Computed values

## OH-covered wurtzite CoO(0001) (5.7 bridging OH/nm²) as a model for the native oxide on Co, reaction Ru(EtCp)2 → C14H17Ru* + H* (by C-H scission, and then H2O leaves to the gas; Ru(EtCp)2 = bis(ethylcyclopentadienyl)ruthenium) at a full inhibitor layer of 3-hexyne (bound by hexyne + H* → C6H11*; 2.8 per nm²), cell footprint 1.40 nm², gas pressure set to 10 Pa
transition-state theory on rev-vdW-DF2//r2SCAN+rVV10 results
remark: not checked against measurements; from a constrained structure, not a true saddle; the highest top is that of the by-product's leaving; the true top may be higher; this method nearly closes the oxide's gap; with estimated vibrations
E_a(from adsorbed state, 250 °C) in the Arrhenius rate law: 2.58 eV
base-10 logarithm of the unimolecular rate constant from the adsorbed state in s⁻¹ at 250 °C: -11.7
log10 γ (γ = reaction probability per collision) at 250 °C: -25.4

## bare Ru(0001), reaction HfCp(NMe2)3 → Hf(C5H5)(NMe2)2* + NMe2* (HfCp(NMe2)3 = (cyclopentadienyl)tris(dimethylamido)hafnium) at a full inhibitor layer of butyl(dimethylamino)dimethylsilane (bound by SiMe2(nBu)(NMe2) → SiC8H20N* + ½ H2; 1.9 per nm²), 1.57 nm² cell
rev-vdW-DF2//r2SCAN+rVV10 results
remark: not checked against measurements; a product has no bond to the surface, and might desorb; other bonds change too; the inhibitors move aside, over an unknown barrier
E(adsorbed products) − E(separated reactants): 0.75 eV

## clean tungsten (110) surface, reaction HfCl4 → HfCl3* + Cl* at a full inhibitor layer of 1,2-ethanedithiol (bound by ethanedithiol → C2H5S2* + ½ H2; 3.4 per nm²), less one molecule per cell,, cell footprint 1.48 nm², gas pressure set to 10 Pa
transition-state theory on rev-vdW-DF2//r2SCAN+rVV10 results
remark: not checked against measurements; an unconfirmed saddle; with estimated vibrations
E_a(from adsorbed state, 250 °C) in the Arrhenius rate law: 0.40 eV
base-10 logarithm of the unimolecular rate constant from the adsorbed state in s⁻¹ at 250 °C: 9.3
log10 k_r (reverse reaction, k_r in s⁻¹) at 250 °C: 12.6
log10 of the forward turnover frequency in s⁻¹ at 250 °C, neglecting the reverse reaction: 4.1

## methylated amorphous SiO2 with 2.8 Si-CH3/nm² and 1.4 OH/nm² (model of SiOCH), reaction O-H* + Cu(dmap)2 → O-Cu(dmap)* + Hdmap (Cu(dmap)2 = bis(1-dimethylamino-2-propoxo)copper) at a full inhibitor layer of (dimethylamino)trimethylsilane (bound by SiMe3(NMe2) + H* → SiC3H9* + C2H7N; 0.7 per nm²), cell footprint 1.45 nm², gas pressure set to 10 Pa
transition-state theory on HSE06-D3(BJ)//r2SCAN+rVV10 results
remark: not checked against measurements; one patch of a glass that a learned potential made; the slab may have a lower form; with estimated vibrations
log10 of the site-normalised net rate (s⁻¹) at 150 °C, parallel reactions not considered: -1.4
log10 of the site-normalised net rate (s⁻¹) at 250 °C, parallel reactions not considered: -0.4
log10 of the site-normalised net rate (s⁻¹) at 350 °C, parallel reactions not considered: -0.4

## disordered RuO2 layer on Ru(0001), with 3.8 OH per nm² (a model of ruthenium's native oxide), reaction O-H* + HfCp2Cl2 → O-Hf(C5H5)2Cl* + HCl (HfCp2Cl2 = dichlorobis(cyclopentadienyl)hafnium), 1.57 nm² cell
r2SCAN+rVV10 results
remark: one patch of a glass that a learned potential made
Hf–O bond length of the newly formed bond in the product: 1.92 Å

## unpassivated a-Al2O3 slab without adsorbates, reaction [C6H6N]* + Ru(tmm)(CO)3 → [C6H6N]Ru(tmm)(CO)2* + CO (Ru(tmm)(CO)3 = tricarbonyl(trimethylenemethane)ruthenium) at a full inhibitor layer of aniline (bound by aniline → C6H6N* + H*; 2.7 per nm²), less one molecule per cell,, cell footprint 1.11 nm², gas pressure set to 10 Pa
transition-state theory on optB88-vdW//r2SCAN+rVV10 results
remark: not checked against measurements; from a constrained structure, not a true saddle; one patch of a glass that a learned potential made; with estimated vibrations
base-10 logarithm of the unimolecular rate constant from the adsorbed state in s⁻¹ at 250 °C: -11.0

## clean TiN(100), bis(N,N'-diisopropylacetamidinato)cobalt adsorbed, slab cell with a surface area of 1.78 nm²
transition-state theory on r2SCAN+rVV10 results
remark: not checked against measurements; the adsorbed molecule has a nearly broken bond
activation energy of non-dissociative desorption at 250 °C (Arrhenius): 2.91 eV
log10(A_des / s⁻¹) for molecular desorption at 250 °C: 23.5
log10 of the molecular desorption rate constant in s⁻¹ at 150 °C: -11.2
log10 of the molecular desorption rate constant in s⁻¹ at 250 °C: -4.5
log10 of the molecular desorption rate constant in s⁻¹ at 350 °C: 0.0
log10 of the molecular desorption rate constant in s⁻¹ at 450 °C: 3.2

## amorphous MoO3, OH coverage 4.1 nm⁻² (native MoOx model), H2O adsorbed on a full inhibitor layer of ethanol (bound by EtOH + OH* → C2H5O* + H2O; 3.4 per nm²), cell footprint 1.46 nm², gas pressure set to 10 Pa
transition-state theory on r2SCAN+rVV10 results
remark: this method missed its lab check on layers' densities and losses; one patch of a glass that a learned potential made
log10 θ_eq of the intact molecule at 250 °C, neglecting reactions: -7.8

## Si0.5Ge0.5(100) with OH on each dimer's Si and H on its Ge, on alternate sides of the row, bis(ethylcyclopentadienyl)ruthenium adsorbed on a full inhibitor layer of (dimethylamino)trimethylsilane (bound by SiMe3(NMe2) + H* → SiC3H9* + C2H7N; 3.3 per nm²), slab cell with a surface area of 1.22 nm²
transition-state theory on optB88-vdW//r2SCAN+rVV10 results
remark: not checked against measurements; one random arrangement of the alloy; with estimated vibrations
log10 of the molecular desorption rate constant in s⁻¹ at 150 °C: 10.6
log10 of the molecular desorption rate constant in s⁻¹ at 250 °C: 12.1
log10 of the molecular desorption rate constant in s⁻¹ at 350 °C: 13.0

## surface-hydroxylated (-111)-oriented monoclinic HfO2 carrying 2.3 terminally bound and 2.3 bridged OH per nm², reaction O-H* + MoF6 → O-MoF5* + HF (with that O pulled off the surface), cell footprint 1.31 nm², gas pressure set to 10 Pa
transition-state theory on r2SCAN+rVV10 results
remark: this method missed its lab check on sticking probabilities; a lower path may exist; includes a rearrangement of the surface; the adsorbed and transition states count from slightly different forms of the surface; the adsorbed molecule has a nearly broken bond; with estimated vibrations
E_a(from adsorbed state, 250 °C) in the Arrhenius rate law: 0.65 eV
lg(A/s⁻¹) for the forward reaction of the adsorbed reactant, T = 250 °C: 13.2
base-10 logarithm of the unimolecular rate constant from the adsorbed state in s⁻¹ at 250 °C: 6.9

## Si(110), with one H on each top Si atom, reaction Ru(dmbd)(CO)3 → Ru(dmbd)(CO)2* + CO (Ru(dmbd)(CO)3 = tricarbonyl(2,3-dimethylbutadiene)ruthenium), 1.25 nm² cell
HSE06-D3(BJ)//r2SCAN+rVV10 results
remark: r2SCAN+rVV10 missed its lab check on barriers
surface reaction barrier starting from the adsorbed state: 1.60 eV
saddle-point energy relative to the isolated reactants: 1.05 eV

## clean molybdenum (110) surface, reaction C3H7Si* → C3H7* + Si* at a full inhibitor layer of trichloro(propyl)silane (bound by Si(nPr)Cl3 → SiC3H7* + 3 Cl*; 2.0 per nm²), slab cell with a surface area of 1.54 nm²
transition-state theory on r2SCAN+rVV10 results
remark: this method missed its lab check on layers' densities and losses; other bonds change too; the product can fall back, so it assumes a further step that takes 1 s; the products may lie far above their lowest places; with estimated vibrations
log10 of the site-normalised net rate (s⁻¹) at 150 °C, parallel reactions not considered: -17.2
log10 of the site-normalised net rate (s⁻¹) at 250 °C, parallel reactions not considered: -13.9
log10 of the site-normalised net rate (s⁻¹) at 350 °C, parallel reactions not considered: -11.7
log10 of the site-normalised net rate (s⁻¹) at 450 °C, parallel reactions not considered: -10.1

## bare cubic TaN(100), distorted, tetrakis(dimethylamido)hafnium adsorbed on a full inhibitor layer of ethanol (bound by EtOH → C2H5O* + ½ H2; 7.8 per nm²), less one molecule per cell,, 1.54 nm² cell
rev-vdW-DF2//r2SCAN+rVV10 results
remark: not checked against measurements; its electronic state is in doubt; the ideal slab's distortion is peculiar to this cell
adsorption energy of the intact molecule, negative when bound: -0.58 eV

## amorphous Si2N2O with 1.7 NH2, 3.4 OH and 3.4 NH per nm², bis(cyclopentadienyl)ruthenium adsorbed, 1.18 nm² cell
transition-state theory on HSE06-D3(BJ)//r2SCAN+rVV10 results
remark: not checked against measurements; one patch of a glass that a learned potential made; the slab has a lower form
activation energy of non-dissociative desorption at 250 °C (Arrhenius): 0.73 eV
log10 of the molecular desorption rate constant in s⁻¹ at 150 °C: 7.8
log10 of the molecular desorption rate constant in s⁻¹ at 250 °C: 9.5
log10 of the molecular desorption rate constant in s⁻¹ at 350 °C: 10.6
log10 of the molecular desorption rate constant in s⁻¹ at 450 °C: 11.4

## clean rhodium (111) surface, reaction Hf(NMe2)4 → C8H23HfN4* + H* (by C-H scission; Hf(NMe2)4 = tetrakis(dimethylamido)hafnium) at a full inhibitor layer of aniline (bound by aniline → C6H6N* + ½ H2; 3.0 per nm²), cell footprint 0.99 nm², gas pressure set to 10 Pa
transition-state theory on rev-vdW-DF2//r2SCAN+rVV10 results
remark: not checked against measurements; its electronic state is in doubt; r2SCAN+rVV10's magnetism here may be an artefact; with estimated vibrations
base-10 logarithm of the unimolecular rate constant from the adsorbed state in s⁻¹ at 250 °C: -0.7

## β-phase Si3N4(0001) covered by 6.0 OH and 6.0 NH per nm², reaction N-H* + Mo(PhEt)2 → N-Mo(PhEt)(PhEt·H)* (Mo(PhEt)2 = bis(ethylbenzene)molybdenum), cell footprint 1.50 nm², gas pressure set to 10 Pa
transition-state theory on r2SCAN+rVV10 results
remark: this method missed its lab check on sticking probabilities; a lower path may exist; a structure isn't fully relaxed; its electronic state is in doubt; the slab has a lower form; with estimated vibrations
lg(A/s⁻¹) for the forward reaction of the adsorbed reactant, T = 250 °C: 12.8
base-10 logarithm of the unimolecular rate constant from the adsorbed state in s⁻¹ at 250 °C: -34.0